Simulation summary

Q: What does DD-RSH-CAM give for P at an interstitial site in sellaite (MgF2)?
A: The d_min(P–F), q = +5 is 1.58 Å, the d_min(P–F), q = +3 is 1.53 Å, the d_min(P–F), q = +2 is 1.60 Å, the d_min(P–F), q = +1 is 1.74 Å, the d_min(P–F), q = 0 is 1.61 Å and the d_min(P–F), q = -1 is 1.71 Å.